| Crystal | Space group | Theory | Volume [Å³/atom] |
|---|---|---|---|
| Y27PN26 | Fm-3m | r2SCANh | 15 |